[optB88-vdW] CdHg₅S₂Se₂Te₂ (space group No. 5) (remark: doubtful: it includes the strain energy of another functional's geometry): mixing energy relative to Cd₃SSeTe and Hg₃SSeTe in the Imm2 structure = -6.684 meV/atom
[MS2] CdHg₂SSeTe (space group No. 44) (remark: doubtful: it includes the strain energy of another functional's geometry): mixing energy relative to Cd₃SSeTe and Hg₃SSeTe in the Imm2 structure = -21.48 meV/atom